HSE gives BaCa3Mg4P4H4 [I4mm, no. 107] a mixing enthalpy with respect to P4/nmm BaMgPH and P4/nmm CaMgPH of 11.99 meV per atom.